First-principles data

PBEsol gives a neutral N vacancy (site 2 of 3) in Hf2Zr3C2N3 (space group Cm) (30-atom cell, from the pure elements) a defect formation energy of 3.47 eV.

r2SCAN gives In$_3$AgAu$_2$YCa$_2$(010) (space group Amm2) (6.8-Å-thick slab) a computed band gap of 0.00 eV.

PBEsol predicts that CoWZrSi$_2$ (space group I$\bar{4}$m2) has a computed band gap of 0.00 eV.

r2SCAN predicts that P$_\text{O}$ in IrCa$_4$O$_6$ (space group R$\bar{3}$c) (8.33% P substitution) has a lattice constant a of 9.162 Å, a lattice constant c of 11.75 Å, a mean distance from the doped site to its nearest neighbour of 1.717 Å and a change in volume per atom of 4.196 %.

PBEsol gives normal spinel magnesium orthostannate a shear modulus (Hill average) of 66.70 GPa, a Young's modulus (Hill average) of 174.6 GPa, an elastic constant C11 of 202.7 GPa, an elastic constant C12 of 126.4 GPa, an elastic constant C44 of 97.00 GPa and a Poisson's ratio (Hill average) of 0.308.

LDA gives ordered Mg$_{0.8}$Zn$_{0.2}$Se(11$\bar{2}$0) (space group R3m) (6.2-Å-thick slab) an electron affinity of 3.55 eV.

optB88-vdW predicts that Ru$_3$W(100) (space group I4/mmm) (3.8-Å-thick slab) has a density of states within about 0.2 eV of the Fermi level of 1.596 states/eV per atom.

HISS predicts that Sr$_5$N$_2$S$_2$(110) (space group C2/m) (13.4-Å-thick slab) has an ionization energy of 3.81 eV.

LDA predicts that I$_\text{S}$ in dihafnium sulfide (space group P6$_3$/mmc) (1 of 8 replaced) (remark: doubtful: it includes the strain energy of another functional's geometry) has a substitution energy of 3.52 eV.

vdW-DF3-opt2 gives As substituting for Si (5-fold site) in Mg5Si3 (space group Fmmm) (1 in 12) a density of states within about 0.4 eV of the Fermi level of 0.323 states/eV per atom.

r2SCAN gives Al$_\text{Pt}$[0] in AlPtTa (space group F$\bar{4}$3m) (vs. pure elements, 24 atoms/cell) a defect formation energy of 5.38 eV.

PBEsol predicts that Pb$_\text{Al}$ in AlAuTi (space group I4mm) (1 of 9 replaced) has a density of states within about 0.4 eV of the Fermi level of 0.613 states/eV per atom.

MS0 predicts that Sn$_\text{Mo}$ in 2H-molybdenum diselenide (1 of 8 replaced) (remark: doubtful: it includes the strain energy of another functional's geometry) has a substitution energy of 4.53 eV.

r2SCAN gives a neutral Ni-on-Mg antisite in MgNi4P2 (space group P42/mnm) (28-atom cell) a mean outward shift of the defect site's first shell of neighbours of -0.027 Å and a largest shift of a host atom of 0.223 Å.

HSE06 gives Zr$_\text{Mo}$ in β-molybdenum diboride (1 of 8 replaced) (remark: doubtful: it includes the strain energy of another functional's geometry) a substitution energy of -0.63 eV.

rVV10 gives a nanosheet of OsKOCl$_4$ a work function of 6.76 eV.

r²SCAN+D3(BJ)-ATM gives Ti substituting for La in La2Sn2O7 (space group Fd-3m) (1 in 8) a substitution energy of 2.82 eV.

vdW-DF predicts that ZnNiBaAs$_2$(100) (space group I$\bar{4}$m2) (6.1-Å-thick slab) has a work function of 3.53 eV.

HSE06 gives a film with its surfaces parallel to the (010) planes of CuAl (≈8-Å-thick layer, indices in the ordered crystal's lattice basis) a work function of 4.61 eV.

r2SCAN predicts that the (010) surface of Ni3Si4 (space group C2/m) (3.6 Å film) has a computed band gap of 0.00 eV.

SOGGA predicts that Zr$_2$Sc$_2$N$_3$(001) (space group C2/m) (5.4-Å-thick slab) (remark: doubtful: it includes the strain energy of another functional's geometry) has a surface energy of 2.26 J/m2.

PBEsol predicts that a film with its surfaces parallel to the (10$\bar{1}$0) planes of AgAu$_5$ (~9 Å slab cut parallel to {11-20} of the hexagonal parent structure, with Mg occupying the outermost Au sites) has a mean distance to the nearest neighbour of 2.714 Å, a height between the outermost atoms of 6.993 Å and a distance from a replaced site to the nearest atom of the rest of the film of 2.659 Å.

PBEsol predicts that ZrCo$_6$Si$_4$ (space group P$\bar{6}$m2) has a density of states within about 0.4 eV of the Fermi level of 0.649 states/eV per atom.

mBEEF gives V$_\text{As}$[0] (site 4 of 4) in Ga$_4$InAs$_4$Sb (space group Cm) (vs. pure elements, 30 atoms/cell) (remark: doubtful: it includes the strain energy of another functional's geometry) a defect formation energy of 3.76 eV.